First-principles data

compound & space group & case & method & ⟨δ⟩ relative to CaSnO$_3$ or SnO$_2$ [mm/s] \\
\hline
Ca5Cu2Sn5 & Immm & 119Sn Mössbauer spectrum & DFT (r2SCAN) & 1.99 \\
La$_3$CoSn$_7$ & Amm2 & Mössbauer hyperfine parameters of 119Sn & DFT (r2SCAN) & 2.18 \\
Ca2Zn3Sn6 & Cmcm & 119Sn Mössbauer spectrum & DFT (r2SCAN) & 2.14 \\
CuAuSn3 & P-1 & 119Sn Mössbauer spectrum & DFT (r2SCAN) & 2.57 \\
La2Cu3GaSn4 & P-4m2 & 119Sn Mössbauer spectrum & DFT (r2SCAN) & 1.84 \\
SrAlSn$_3$ & I4mm & Mössbauer hyperfine parameters of 119Sn & DFT (r2SCAN) & 2.24 \\
La2CoSn2 & C2/m & 119Sn Mössbauer spectrum & DFT (r2SCAN) & 1.88 \\
Ni5Sn3 & C2/c & 119Sn Mössbauer spectrum & DFT (r2SCAN) & 1.54 \\